Computed values

Formula & Space group & Functional & Total magnetic moment per atom [μB per atom] \\
\hline
trigonal RbTiO(BO$_{3}$) & No. 143 & r²SCAN & 0.0 \\
rhombohedral sodium nitrate (NaNO$_{3}$) & No. 160 & r²SCAN & 0.0 \\
monoclinic Ag$_{2}$SnBr$_{6}$ & No. 8 & r2SCAN+rVV10 & 0.0 \\
orthorhombic YNiAlSi & No. 63 & r²SCAN & 0.0 \\
GeOSe & Cmc21 & r2SCAN+rVV10 & 0.0 \\
tetragonal Mg$_{4}$Cd$_{2}$In$_{2}$Te & No. 139 & r²SCAN & 0.0 \\
rhombohedral Bi$_{2}$CdHfO$_{6}$ & No. 146 & r²SCAN & 0.0 \\
YIrP & P63/mmc & GGA-PBE & 0.0 \\